DFT results

r2SCAN+rVV10 predicts that the reaction C5H5* → C5H4* + H* (ligand's decomposition on a metal; following CpH → C5H5* + H) on clean (110) surface of Ta (1.23 nm² cell) has a transition-state interatomic distance of the C–H bond broken in the reaction of 1.48 Å and a lower limit of the transition-state imaginary frequency of 1265 1/cm.